First-principles data

| Formula | Case | Functional | Length of the newly formed Ge–O bond in the product [Å] | Length of the newly formed Ge–H bond in the product [Å] |
|---|---|---|---|---|
| Ge(110):H (1 H per top Ge) | etch step (*Ge)(*GeH)2Ge(OH) + H2O(g) + H2O(g) → (*Ge)(*GeH)Ge(OH)2 + *GeH2 + H2O(g) (H2O breaking the Ge-Ge chain bond, with a second H2O as the proton's relay), 1.36 nm² surface cell | r²SCAN+rVV10 | 1.80 | 1.53 |